First-principles data

* VSe2 in P-3m1, spins ferromagnetic: DFT-LDA volume 18.2 Å³/atom
* O2Zr in #137, strained +2.25% in shear between [100] and [001]: GGA-PBEsol calculated band gap 4.01 eV [lab value: unstrained O2Zr (tetragonal, P42/nmc): band gap 5.8 eV]
* Sr2GaSiAs in P21/m: r²SCAN density 3.949 g/cm³, mean distance to the nearest neighbour 2.655 Å, lattice constant a 7.609 Å, lattice constant b 4.242 Å, lattice constant c 9.523 Å, β of the conventional cell 107.8 °
* hcp Cd, P = 3 GPa: PET-OMAD-S (machine-learned potential) lowest optical phonon at the zone centre (negative if imaginary) 40.24 cm⁻¹
* Pd8Zr in #139: PET-OMat-S (machine-learned potential) bulk modulus 161 GPa
* Bi2Lu3P in #164, -0.75% (0001) biaxial strain: r²SCAN lattice constant a 4.156 Å, lattice constant c 10.57 Å, density 10.22 g/cm³, mean distance to the nearest neighbour 2.935 Å, shortest distance from P to its first shell of neighbours 2.825 Å, longest distance from P to its first shell of neighbours 2.825 Å
* NaO2Ta in #194: SevenNet-0+D3(BJ) (machine-learned potential) lowest optical phonon at the zone centre (negative if imaginary) 62.25 cm⁻¹
* MgPbSSe in #160, R3m-type order, 25% pairs of dissimilar atoms: HSE volume 23.3 Å³/atom